According to r²SCAN, W2Ru4GaSb (space group P4/mmm) (along: 0 0 1) has an ideal tensile strength along c of 37.0 GPa and a tensile strain at the peak stress of 40 %.